Simulation summary

| formula | symmetry | functional | calculated Eg [eV] |
|---|---|---|---|
| monoclinic Ga₂SeS₂ | No. 9 | HSEsol | 2.7 |